{"compound": "YCu6Al6", "space_group": "Immm", "method": "DFT (r2SCAN)", "mean Bader basin volume (Y) [Å³]": 15.1, "mean Bader basin volume (Cu) [Å³]": 16.5, "mean Bader basin volume (Al) [Å³]": 11.8}